Calculated properties

a (11-20)-oriented hexagonal InN surface (3.6 Å thick layer) was studied in PBE+D3(BJ), where its electron affinity χ equals 4.34 eV. Experiment gives InN (P63mc) an electron affinity of 5.8 eV. Within PET-OMat-S (machine-learned potential), a neutral Pd-on-Fe antisite in FePd (P63/mmc) (36-atom cell, Fe-rich) is found to have a defect formation energy of -0.37 eV.